Computed values

Task: estimate the transition-state theory on r2SCAN+rVV10 result for the reaction Ga-O + NH3 → Ga-NH2 + H-O of one molecule with one Ga-O bond in amorphous Ga2O3 network (attack at the Ga of one GaO6 unit, 2.01 Å bond taken as typical, leaving O shared by 3 Ga at 112° and 136° to this bond) (remark: not checked against measurements; a learned potential made the glass; other bonds change too; the search is unsure in glasses with a metal; rough, as the saddle's unstable mode wasn't resolved; includes a lasting rearrangement of the glass; a higher saddle may lie on the way; no tunnelling or back reaction).
Answer: reaction rate per bond at 400 °C in equilibrium with a gas reservoir at 1 bar (log10 of the value in s⁻¹) -11.8 and reaction rate per bond at 900 °C in equilibrium with a gas reservoir at 1 bar (log10 of the value in s⁻¹) -5.0

Q: What does r²SCAN give for brittle cleavage parallel to the (100) crystallographic plane of indium arsenide (space group F-43m, no. 216) (split across an interplanar gap of 1.53 Å, exposing indium on one face and arsenic on the opposite face)?
A: The maximum atomic moment m_max at a rigid cleavage opening of 1.4 Å is 0.26 μ_B, the maximum atomic moment m_max at a rigid cleavage opening of 1.9 Å is 0.40 μ_B, the maximum atomic moment m_max at a rigid cleavage opening of 2.6 Å is 0.47 μ_B and the maximum atomic moment m_max at a rigid cleavage opening of 3.6 Å is 0.48 μ_B.

Task: estimate the HSE06 on r2SCAN geometries result for an O atom (bonded to 1 In and 3 Zn; 2.84 Å from the defect) at an O vacancy holding two H (charge 0; as two H on metals; the missing O was bonded to 4 Zn; nearest metals Zn at 1.9 Å, Zn at 1.9 Å, Zn at 1.9 Å, Zn at 2.2 Å and Ga at 3.5 Å) in amorphous In-Ga-Zn oxide (In:Ga:Zn = 5:1:6) (remark: such values missed their lab check; a learned potential made the glass).
Answer: ¹⁷O NMR quadrupolar coupling parameter C_Q 2.15 MHz

Q: What does r²SCAN give for an O atom (bonded to 1 In and 2 Ga at 1.85 to 2.11 Å) in amorphous InGaO_x (In/Ga = 2/1) (quenched sample no. 5, free of defects) (remark: such values missed their lab check; a learned potential made the glass)?
A: The ¹⁷O NMR quadrupolar coupling parameter C_Q is 5.35 MHz and the electric field gradient asymmetry parameter is 0.46.

Task: estimate the harmonic transition-state theory on rev-vdW-DF2 result for the reaction of adsorbed NH3 with adsorbed fluorine to form adsorbed NH2 and adsorbed HF on Si/Ti-terminated C54-TiSi2(131), with cell axes ordered a < b < c (remark: this method missed its lab check on barriers).
Answer: base-10 logarithm of the per-site forward rate constant in s⁻¹ at 200 °C and unit coverages -5.7, base-10 logarithm of the per-site forward rate constant in s⁻¹ at 300 °C and unit coverages -2.4, base-10 logarithm of the per-site forward rate constant in s⁻¹ at 400 °C and unit coverages -0.1 and log10 of the reverse rate constant in s⁻¹ at 300 °C, per site at unit coverages 11.5

Task: estimate the GGA-PBEsol result for Nb_4 on β-Mo2N-structured tetragonal W2N(001), bare surface (most favorable adsorption geometry found, cluster unreacted with the surface) (remark: the same calculation in r2SCAN+rVV10 missed its lab check; rests on an intact structure that is metastable against reacting with the surface; the program warned about an electronic state; the surface is metastable, as it has a lower form).
Answer: E_b/n relative to isolated gas-phase atoms (positive = bound) 7.11 eV

Q: What does TASK give for an O vacancy with 2 N in place of 2 O beside it near the interface of orthorhombic Hf0.5Zr0.5O2(100) on amorphous Al2O3 (at a depth of 0.0 Å in amorphous Al2O3 from interface 1) (remark: one site in one model; involves a charge at which two N have bonded as N2 or its anion; the defect moves or rebonds away from this site; includes a wider rearrangement of the stack; the same calculation in HSE06 missed its lab check)?
A: The (+2/0) charge transition level above the VBM of orthorhombic Hf0.5Zr0.5O2 is 2.63 eV.

Task: estimate the ωB97X-D3(BJ) result for an intermediate complex in the ligand exchange NbHCl4 + BH3 → NbH2Cl3 + BH2Cl in the gas phase (singlet state, old and new bonds both present).
Answer: distance between the Nb and Cl atoms whose bond is broken in the reaction 2.58 Å, Nb–Cl Mayer BO (bond cleaved in the reaction) 0.48, distance between the B and H atoms whose bond is broken in the reaction 1.28 Å, B–H Mayer BO (bond cleaved in the reaction) 0.61, Nb–H distance (bond formed in the reaction) 1.95 Å and MBO(Nb–H) for the bond formed during the reaction 0.33

Task: estimate the LAK on r2SCAN geometries result for an O atom (neighbours Ga at 1.86 Å (which has 4 O), Ga at 1.88 Å (4 O), In at 2.10 Å (6 O); 2.23 Å from the defect) at an O vacancy (charge 0; the missing O was bonded to 3 In and 1 Ga; nearest metals In at 1.7 Å, Ga at 2.1 Å, In at 2.3 Å, In at 2.4 Å and Ga at 3.0 Å) in amorphous InGaO_x (In/Ga = 1/2) (remark: such values missed their lab check; a learned potential made the glass).
Answer: ¹⁷O NMR quadrupolar coupling parameter C_Q 4.17 MHz and electric field gradient asymmetry parameter 0.16

Q: What does r2SCAN+rVV10 give for the etch step *HfF2 + HF(g) → *HfF2-F + H (on 1 O), where F is shared with Hf (HF splitting its H-F bond; once the site has reacted with 2 HF) on clean monoclinic HfO2(001) surface (lateral cell area of 1.06 nm²) (remark: the saddle covers only a later part of the step; the saddle may be that of another motion; the surface is metastable, as it has a lower form)?
A: The q_Bader(O, reacting atom) at the TS is -1.35 e, the q_Bader(Hf, reacting atom) at the TS is 2.75 e, the q_Bader(F, reacting atom) at the TS is -0.81 e and the q_Bader(H, reacting atom) at the TS is 0.63 e.

Task: estimate the r2SCAN-D4//ωB97X-D3(BJ) result for the gas-phase ligand-exchange reaction RhF6 + AlI3 → RhF5I + AlFI2 (remark: not checked against measurements; spin-contaminated; a ground state's spin is unsure).
Answer: 298 K reaction enthalpy -119.9 kJ/mol

Q: What does r2SCAN+rVV10 give for the etch step *Ga + *AsH2 + HCl(g) → *Ga-Cl + AsH3(g) (HCl turning AsH2 into AsH3, with its Cl going to Ga; once the site has reacted with 2 HCl) on bare (110)-oriented In0.5Ga0.5As substrate (periodic slab with a lateral area of 1.46 nm²) (remark: its k-points omit Γ, so the gap may be too wide; the alloy is an ordered stand-in)?
A: The E_HOMO (slab, before reaction, vs. vacuum) is -5.71 eV, the energy of the lowest unoccupied state of the initial slab, referenced to vacuum is -4.10 eV and the highest occupied eigenvalue of the reacted slab, referenced to the vacuum level, with no gas-phase products present is -5.98 eV.

Q: What does DD-PBE0 on HSE06 geometries give for Au on Al's site in wurtzite AlN (space group P63mc) (charge +2, spin 1, about C3v symmetry, nucleus: Al with 4 N at 1.86 to 1.89 Å, 1.89 Å from the atom with the most spin, mean of 6 alike) (remark: the isotropic part lacks core polarization)?
A: The ²⁷Al isotropic hyperfine coupling constant is -5.78 MHz and the ²⁷Al dipolar hyperfine coupling b (A_∥ = a_iso + 2b) is 0.82 MHz.

Task: estimate the PBEsol with spin-orbit coupling result for an α-In2Se3-type monolayer of GaInSe2Te with Se-Ga-Te-In-Se stacking from the bottom (relaxation started from the polar configuration with the tetrahedral metal site below the octahedral one) (remark: not checked against measurements; rough, as the gap is nearly or fully closed).
Answer: valence-band maximum (VBM) energy referenced to the upper vacuum level, at a fraction 0.15 of the path from Γ to K -5.295 eV and CBM energy at 0.15 of the distance from Γ to K, referenced to the top-surface vacuum level -5.255 eV

Task: estimate the ωB97M-V//r2SCAN+rVV10 result for hexafluoroacetylacetone (enol) adsorbed on Si(111), with one CH3 on each top Si atom (0.87 intact molecules per nm²) (remark: not checked against measurements).
Answer: adsorption energy E_ads (negative = exothermic) -0.52 eV

Q: What does RPBE//rev-vdW-DF2 give for SiHCl2 adsorbed on Si-terminated CoSi2(111) precovered with 2.7 Me-amd per nm² (1.49 nm² cell, Me-amd: N,N'-dimethylacetamidinate) (remark: the same calculation in rev-vdW-DF2 missed its lab check on clean surfaces; the layer has a lower arrangement that the search missed; the clean surface's cell may differ in width)?
A: The change in E_ads with respect to the pristine surface (positive = less strongly bound) is 0.56 eV.

Q: What does ωB97X-D3(BJ) give for the gas-phase proton-transfer reaction Si(OCH3)4 + PH3 → CH3OSi(OCH3)(PH2)OCH3 + CH3OH?
A: The new Si–P bond length in the first product is 2.23 Å, the MBO(Si–P) for the new bond in the first product is 1.08, the Si Hirshfeld charge (first product) is 0.45 e, the length of the new hydrogen–oxygen bond in the second reaction product is 0.96 Å and the Mayer bond order (MBO) of the newly formed H–O bond in the second product is 0.98.

Q: What does r2SCAN ΔSCF give for an O atom (of a hydroxyl; neighbours In at 2.11 Å (which has 5 O), In at 2.28 Å (6 O); H at 0.994 Å; 0.99 Å from the defect) at interstitial H (charge +1; as a hydroxyl; nearest metals Zn at 2.5 Å, In at 2.6 Å, In at 2.6 Å, Zn at 2.7 Å and In at 2.8 Å) in amorphous InZnO_x (In/Zn = 2/1) (remark: a learned potential made the glass; without the cell's charged background, about 0.2 eV higher per unit of positive charge)?
A: The O 1s core-level binding energy shift relative to the O average in the defect-free film is 1.17 eV.

Task: estimate the LAK on r2SCAN geometries result for a Zn atom (bonded to 3 O and 1 H; to 4 O without the defect; 1.68 Å from the defect) at an O vacancy holding two H (charge +2; as one H on metal and a hydroxyl; the missing O was bonded to 4 Zn; nearest metals Zn at 1.8 Å, Zn at 2.1 Å, Zn at 2.7 Å, Zn at 2.9 Å and Ga at 3.5 Å) in a-InGaZnO (In:Ga:Zn = 1:3:6) (remark: such values missed their lab check; a learned potential made the glass).
Answer: electric quadrupole interaction constant C_Q(⁶⁷Zn) -10.6 MHz

Task: estimate the r2SCAN on r2SCAN+rVV10 geometries result for intact adsorbed MeSH on hydroxylated m-ZrO2(-111) at a bridging OH coverage of 4.5 nm⁻² (adsorbate coverage of 0.75 per nm²) (remark: at best metastable, as a reacted form is lower).
Answer: change in the vacuum energy level from the adsorbate-free to the adsorbate-covered surface -0.26 eV

Q: What does r2SCAN with a full core hole give for an O atom (neighbours Ga at 1.87 Å (which has 4 O), Ga at 1.94 Å (5 O), In at 2.29 Å (6 O)) in amorphous In-Ga-Zn oxide (In:Ga:Zn = 2:3:1) (defect-free, quenched sample 5, 1 eV broadening, energy scale calibrated to ZnO's measured peak) (remark: such values missed their lab check; a learned potential made the glass)?
A: The O K-edge absorption onset at a cross section of 0.25 Mb is 531.98 eV, the spectral centroid E_c of the oxygen K-edge absorption in the range 528 to 548 eV is 538.38 eV, the O K-edge NEXAFS peak position (1st of 4) is 533.8 eV, the absorption peak position E_peak at the O K edge (peak 2 of 4) is 536.9 eV, the oxygen K-edge NEXAFS peak position (3rd peak out of 4) is 539.3 eV and the O K-edge NEXAFS peak position (4th of 4) is 544.3 eV.

Q: What does PBE0-D3(BJ)/SMD//B3LYP-D4 give for Hf-O bond breaking in the cluster Hf(OH)3-OTi(OH)3, modelling doped or mixed HfO2, by HF2⁻ in aqueous solution (extra explicit waters: 3, etchant: 1 M, path: new group binds to the metal first) (remark: this method missed its lab check; includes the metal's uptake of water; the metal may hold too few waters; forms with a further bridge, which can be much lower, were left out)?
A: The third-intermediate free energy relative to infinitely separated reactants (non-water ligand added to the metal, bond still intact, T = 25 °C) is -75.9 kJ/mol.

Q: What does r²SCAN give for Ga migration by the vacancy mechanism in HfC (space group Fm-3m) (on Hf's site, paired with a vacancy of Hf) (remark: this method missed its lab check; a lower resting form isn't counted; a lower path may be missing)?
A: The activation energy of diffusion at a fixed vacancy concentration is 2.98 eV.

Q: What does binary-encounter-Bethe (BEB) theory on G0W0 levels//ωB97X-D3(BJ) give for gaseous InMe2(OAc) (name: (acetato)dimethylindium) (remark: not checked against measurements)?
A: The peak position of the electron-impact ionization cross section is 80 eV.